hexagonal Ca₂La₃O₁₃V₃ (space group P6₃/m) was studied in DFT (r2SCAN) (remark: the magnetic order is undecided), where its magnetic moment per atom equals 0.1 μ_B/atom. Within DFT (r2SCAN), tetragonal Be₈CoFe₂Mn (space group P4̄m2) is found to have a magnetic moment per atom of 0.7 μ_B/atom. orthorhombic Mg₃O₂S (space group Pmmn) was studied in r2SCAN+rVV10, where its magnetic moment per atom equals 0.0 μ_B/atom. orthorhombic Co₂GeTe₅ (space group Pnnm) was studied in r2SCAN+rVV10, where its magnetic moment per atom equals 0.3 μ_B/atom. Within DFT (r2SCAN), Zn3MoO5 (space group P3) is found to have a magnetic moment per atom of 0.0 μ_B/atom. Within r2SCAN+rVV10, Mn4HTe2Br3 (space group P3m1) (remark: the magnetic order is undecided) is found to have a magnetic moment per atom of 0.0 μ_B/atom. Mn4SiO10 (space group P-421m) was studied in DFT (r2SCAN), where its magnetic moment per atom equals 0.0 μ_B/atom. rhombohedral Cu₁₉Pd₇Pt₆ (space group R3̄m) was studied in DFT (r2SCAN), where its magnetic moment per atom equals 0.0 μ_B/atom. cubic Li₃Mg₂Mo₃O₈ (space group I2₁3) was studied in r2SCAN+U, where its magnetic moment per atom equals 0.0 μ_B/atom. PbF2 (space group P42/mnm) was studied in DFT (r2SCAN), where its magnetic moment per atom equals 0.0 μ_B/atom. orthorhombic Bi₂ZnZr (space group Pmmn) was studied in r2SCAN+rVV10, where its magnetic moment per atom equals 0.0 μ_B/atom. Within r2SCAN+rVV10, monoclinic AuCrSnTe₅ (space group P2₁/m) is found to have a magnetic moment per atom of 0.4 μ_B/atom. orthorhombic Lu₂O₅Ti (space group Pnma) was studied in r2SCAN+U, where its magnetic moment per atom equals 0.0 μ_B/atom. Within DFT (r2SCAN), monoclinic P₂S₄Se (space group C2/c) is found to have a magnetic moment per atom of 0.0 μ_B/atom. Within DFT (r2SCAN), BaHgGe2O6 (space group P21) is found to have a magnetic moment per atom of 0.0 μ_B/atom. Within r2SCAN+U+rVV10, monoclinic FeO₈Ta₂Zn₂ (space group C2/c) (remark: the magnetic order is undecided) is found to have a magnetic moment per atom of 0.3 μ_B/atom. rhombohedral Al₄Si₃ (space group R3) was studied in DFT (r2SCAN), where its magnetic moment per atom equals 0.0 μ_B/atom. Co3C2 (space group Immm) was studied in DFT (r2SCAN), where its magnetic moment per atom equals 0.0 μ_B/atom. cubic AsLiMn (space group F4̄3m) was studied in DFT (r2SCAN), where its magnetic moment per atom equals 0.0 μ_B/atom. Within DFT (r2SCAN), orthorhombic N₄NaNb₂Ta (space group Pmma) is found to have a magnetic moment per atom of 0.0 μ_B/atom. Within DFT (r2SCAN), triclinic IrMg₃O₅ (space group P1̄) is found to have a magnetic moment per atom of 0.0 μ_B/atom. Within DFT (r2SCAN), tetragonal Co₃MnSi₄Sm₂ (space group P4̄m2) (remark: 4f moments left out) is found to have a magnetic moment per atom of 0.2 μ_B/atom. Within r2SCAN+rVV10, monoclinic S₅TaY₂ (space group C2/m) is found to have a magnetic moment per atom of 0.0 μ_B/atom. Within DFT (r2SCAN), monoclinic NiRhSe₄ (space group P2/m) is found to have a magnetic moment per atom of 0.0 μ_B/atom.